Computed values

When β-LuBO3 (gap: HSE06, wavelength: 470, thickness: 500) is calculated with r2SCAN with independent particles and HSE06's gap, at 470 nm, the index of refraction at λ = 470 nm (if hν is below the direct bandgap) is 1.805 and the optical birefringence at λ = 470 nm (provided ħω is below the direct bandgap) is 0.057.
When langasite-type Sr3Al3TaSi2O14 (gap: HSE06, wavelength: 470, thickness: 500) is calculated with r2SCAN with independent particles and HSE06's gap, at 470 nm, the index of refraction at λ = 470 nm (if hν is below the direct bandgap) is 1.751 and the optical birefringence at λ = 470 nm (provided ħω is below the direct bandgap) is 0.020.